r2SCAN predicts that Ta3V3Rh2 [R32] has a real part of the dielectric function at 633 nm of -8.1 and an optical dielectric constant (imaginary part, 633 nm) of 43.